First-principles data

Calculations on a neutral Sb-on-S antisite defect (Sb_S) (site 1 of 2) in triclinic Sb₆S₂Se₃Te₄ (space group #1) (30 atoms per supercell, pure elements as reference) with r²SCAN+D3(BJ) (remark: doubtful: it includes the strain energy of another functional's geometry) yield a defect formation enthalpy ΔHf of 1.27 eV. Calculations on tetragonal SnPtO₄ (space group #109) with DFT-HSE06 yield an a-axis lattice constant of 6.547 Å and a lattice constant c of 6.356 Å. Calculations on a substitutional Y impurity at the Sr site (Y_Sr) (9-fold site) in n = 3 Ruddlesden–Popper Sr₄Ti₃O₁₀ (Y doping level: 12.5%) with DFT-HSE06 yield a calculated highest occupied to lowest unoccupied eigenvalue gap of 0.000 eV. Calculations on tetragonal Cd₃Zn₂Te₅ (100) (space group #119) (d_slab = 4.5 Å) with DFT-PBEsol yield an ionization potential of 5.30 eV.